DFT results

According to HSE06, a substitutional Pd impurity at the Si site in zinc-blende Ge0.5Si0.5 has a distance from the Pd atom to its nearest neighbour, Ge (charge 0) of 2.37 Å, a displacement of the Pd atom from the lattice site (charge 0) of 0.24 Å, a distance from the Pd atom to its nearest neighbour, Ge (charge -1) of 2.38 Å and a displacement of the Pd atom from the lattice site (charge -1) of 0.14 Å.